Computed values

HSE06+D3(BJ) run on monoclinic Ge2SSe3 in Cm, -3.6% biaxial strain in the (001) plane finished: calculated minimum vertical band gap = 1.971 eV, energy difference ΔE with respect to the unstrained lattice = 16.19 meV per atom, mean biaxial stress (tension positive) = -2.871 GPa
r2SCAN50 run on Cu2Al2SSe3 in C2 finished: calculated minimum vertical band gap = 5.407 eV
DD-r2SCANH run on tetragonal CaSr3S4 in P4/mmm finished: calculated minimum vertical band gap = 4.266 eV
r2SCAN+rVV10 run on triclinic NSe2O in P-1 finished: calculated minimum vertical band gap = 1.476 eV
r2SCAN50 run on rhombohedral GaAlB2N4 in R3m, +2% biaxial strain in the (0001) plane, other dimensions held finished: calculated minimum vertical band gap = 8.023 eV
rSCAN run on trigonal Zn3S2Te in P3m1 finished: calculated minimum vertical band gap = 0.736 eV
r2SCAN+rVV10 run on tetragonal SrLa2S2F4 in I4/mmm, -0.5% biaxial strain in the (001) plane finished: calculated minimum vertical band gap = 2.156 eV
HISS+SOC run on monoclinic Hg2Ge2P3Sb in C2 finished: calculated minimum vertical band gap = 0.726 eV, hole conductivity effective mass (directional harmonic mean) = 0.105 m0